K2NaCuGe4 [Pmmn] / PBE / magnetization M: 0.00 μB per atom
Ca$_{2}$(O$_{2}$)$_{3}$ [R$\bar{3}$c] / r2SCAN (remark: the magnetic order is undecided) / magnetization M: 0.12 μB per atom
MnO$_{2}$ [Cmmm] / r²SCAN+U (remark: the magnetic order is undecided) / magnetization M: 0.04 μB per atom
(SI2)(POI3) [P1] / r²SCAN+D4 / magnetization M: 0.00 μB per atom
ScTiO$_{3}$ [R32] / r2SCAN (remark: the magnetic order is undecided) / magnetization M: 0.20 μB per atom
CoPtH$_{2}$ [R$\bar{3}$m] / r2SCAN / magnetization M: 0.00 μB per atom
RbAuCl3 [P21/c] / r²SCAN+rVV10 / magnetization M: 0.00 μB per atom
ScCrO$_{4}$ [I4$_{1}$/amd] / r2SCAN / magnetization M: 0.17 μB per atom